amorphous HfO$_{2}$ film on amorphous Al$_{2}$O$_{3}$, O vacancy (charge 0; 0.3 Å into the amorphous Al2O3 from the interface; nearest its centre are Al at 1.6 Å, Hf at 1.8 Å and Hf at 2.1 Å) in a stack / PBEsol on HSE06 geometries (remark: atoms' shifts narrowly missed their lab check; one small model of the interface) / defect-induced Al 2p BE shift in the initial-state approximation (one atom, 1.6 Å from the defect center) -0.02 eV / defect-induced Hf 4f BE shift in the initial-state approximation (one atom, 1.8 Å from the defect center) -0.04 eV / defect-induced Hf 4f BE shift in the initial-state approximation (one atom, 2.1 Å from the defect center) -0.23 eV / initial-state contribution to the defect-induced O 1s binding-energy shift ΔE$_{B}$ of an individual atom 2.4 Å from the defect center (algebraically 3rd highest of 3 distinct shifts at that distance) 0.02 eV / defect-induced O 1s core-level binding energy shift (initial-state approximation, single atom at 2.4 Å from the defect centre, 2nd highest in value of 3 groups there) 0.26 eV / initial-state O 1s core-electron binding energy shift (ΔCEBE) induced by the defect on one atom lying 2.4 Å from its centre, the highest in value of 3 classes at that radius 0.44 eV
Al$_{2}$O$_{3}$-covered Al$_{0.25}$Ga$_{0.75}$N(0001), O vacancy (charge 0; 0.8 Å into the amorphous Al2O3 from the interface at the Ga face (0001) of Al0.25Ga0.75N; nearest its centre are Al at 1.5 Å, Ga at 1.5 Å and Al at 2.1 Å) in a stack / PBEsol on HSE06 geometries (remark: atoms' shifts narrowly missed their lab check; one small model of the interface; the glass has partly ordered) / defect-induced Al 2p BE shift in the initial-state approximation (one atom, 1.5 Å from the defect center) 0.44 eV / defect-induced Ga 2p BE shift in the initial-state approximation (one atom, 1.5 Å from the defect center) -0.04 eV / defect-induced Al 2p BE shift in the initial-state approximation (one atom, 2.1 Å from the defect center) 0.45 eV / defect-induced O 1s BE shift in the initial-state approximation (one atom, 2.2 Å from the defect center) 0.60 eV / defect-induced O 1s BE shift in the initial-state approximation (one atom, 2.6 Å from the defect center) 0.35 eV / initial-state contribution to the defect-induced O 1s binding-energy shift ΔE$_{B}$ of an individual atom 2.7 Å from the defect center (algebraically lower of 2 distinct shifts at that distance) 0.17 eV